Computed values

HSE06 gives Pd12In3Sn (P4/mmm) a D(E) averaged from about 0.4 eV below to about 0.4 eV above EF of 0.481 states/eV per atom.
r²SCAN gives TiInCl6 (R-3, rhombohedral) a D(E) averaged from about 0.2 eV below to about 0.2 eV above EF of 0.395 states/eV per atom, a polycrystalline shear modulus in the Voigt-Reuss-Hill approximation of 21.62 GPa, an E_Hill of 51.84 GPa, an elastic modulus C11 of 50.78 GPa, an elastic modulus C12 of 7.37 GPa and an elastic modulus C13 of 21.00 GPa.
HSE06@PBE predicts that LaLuO3 (Pnma) (-2.4% biaxial strain in the (100) plane) (remark: doubtful: a single step from semilocal orbitals may not be sound here) has a theoretical minimum direct band gap of 7.478 eV. When unstrained LaLuO3 (perovskite, Pnma) is measured, the optical gap is 5.6 eV.
PET-MAD-S 1.6+D3(BJ) (machine-learned potential) gives KCN (Cc, monoclinic) a mean atomic volume of 22 Å^3/atom.
r²SCAN gives LaY3Ag4O4 (I4mm) (+2% biaxial strain in the (100) plane) a D(E) averaged from about 0.4 eV below to about 0.4 eV above EF of 0.217 states/eV per atom, an energy relative to the unstrained structure of 6.935 meV/atom and a mean in-plane stress σ∥ (positive = tensile) of 2.964 GPa.
HSE06 predicts that Ti4MoGeSi2 (Imm2) (+2.4% biaxial strain in the (001) plane) has a mean atomic volume of 15 Å^3/atom.
HISS+SOC gives AuIn2 (Fm-3m, cubic) (+3% (110) biaxial strain, out-of-plane dimension fixed) (remark: doubtful) an energy relative to the unstrained structure of 16.73 meV/atom.
PBEsol gives CsNa2P (R-3m, rhombohedral) (fixed CsNa2As cell) a polycrystalline shear modulus in the Voigt-Reuss-Hill approximation of 8.44 GPa, an E_Hill of 20.29 GPa, an elastic modulus C11 of 40.78 GPa, an elastic modulus C12 of 9.46 GPa and an elastic modulus C13 of 0.07 GPa.
HSE06+D3 predicts that C16H28N2O2Hg (C2, monoclinic) has a theoretical bandgap energy of 3.8 eV.
PBEsol predicts that Na4K2I5Cl (C2/m) has a direction-averaged hole mass mh (harmonic mean) of 0.894 m_e.
HSE03 gives Y2W (I4/mmm, tetragonal) a D(E) averaged from about 0.2 eV below to about 0.2 eV above EF of 1.303 states/eV per atom and an average vF of 3.598 10⁵ m/s.
GAM gives SrSnF6 (R-3) a mean atomic volume of 22 Å^3/atom.
PBEsol gives Eu2Au4GaGe3 (P-4m2) a net spin moment of 1.4 μ_B/atom.
MS1 predicts that Zr4WC4 (I4/m) has a D(E) averaged from about 0.2 eV below to about 0.2 eV above EF of 0.392 states/eV per atom.
r²SCAN predicts that La2Sc4Bi2S (Cm, monoclinic) has a D(E) averaged from about 0.2 eV below to about 0.2 eV above EF of 0.940 states/eV per atom.
PBEsol predicts that U3ReO12 (Im-3m) (+1.5% biaxial strain in the (110) plane) has a mean atomic volume of 17 Å^3/atom.
HLE17 gives MgHgZn2Te4 (Amm2, orthorhombic) a theoretical minimum direct band gap of 1.071 eV.
PBEsol predicts that WTiO4 (Pnna, orthorhombic) has a ΔEf of -2.4 eV/atom.
r²SCAN predicts that Zr2MnZn (P4/mmm, tetragonal) (under 7.5 GPa) has a mean atomic volume of 16 Å^3/atom.
PET-OMat-S (machine-learned potential) gives RhAgCu6 (Pmm2, orthorhombic) a K0 of 143 GPa.
mBJ predicts that Ga4Al3As7 (P1, triclinic) has a direction-averaged hole mass mh (harmonic mean) of 0.238 m_e.
B3PW91 gives TeSe3O (P1) a theoretical bandgap energy of 2.1 eV.
HSE06 gives Cd4S3Se (Pmc21, orthorhombic) a theoretical bandgap energy of 2.0 eV.
r²SCAN gives V4Mn (R-3m, rhombohedral) (fixed V4W cell) a theoretical bandgap energy of 0.0 eV.